Crystal  System  Theory  Remark  Result
the reactant complex of the gas-phase abstraction Ir(MeCp)(chd) + H → Ir(cyclo[CH2CHCHCHCHCH])(MeCp) + H2  doublet; chd: 1,3-cyclohexadiene  ωB97X-D3(BJ)  -  S − ΣS(free reactants) at 298 K, 1 bar -89.1 J/(mol K); additional inter-reactant Ir–H bond distance 1.59 Å; Ir–H Mayer BO (additional inter-reactant bond) 0.92; q$_{Hirshfeld}$ (first reactant fragment) 0.07 e; total spin population on the atoms of the first reactant 0.98
bare TiN(100) slab  reaction [C6H6N]* + WCl5 → Cl* + [C6H6N]WCl4 at a full inhibitor layer of aniline (bound by aniline → C6H6N* + ½ H2; 4.5 per nm²), 1.78 nm² surface unit cell  rev-vdW-DF2//r2SCAN+rVV10  not checked against measurements; an inhibitor lifts off the surface, over an unknown barrier; from a constrained structure, not a true saddle  ΔE$_{TS}$ (vs. separated reactants) -1.18 eV
second intermediate in the aqueous cleavage of the Si-O bond of Si(OH)3-OH by HF  3 further explicit waters, etchant at 1 mol/L, associative path; at this point: adduct  ωB97M-V/SMD//B3LYP-D4  -  bond order (Wiberg) of the Si–O linkage to the departing fragment 0.41; IAO-derived charge of the silicon center 1.93 e; IAO charge on the leaving O -0.72 e; WBI of the newly formed Si–F bond 0.51
polar orthorhombic (Pca21) Hf0.5Zr0.5O2 with La on 12.5% of the cation sites and Ta on 12.5% of the cation sites  stress-free, one quasi-random Hf12Zr12La4Ta4O64 cell  LDA  not checked against measurements; the polar phase is strongly distorted  computed energy band gap (counting any defect levels) 3.4 eV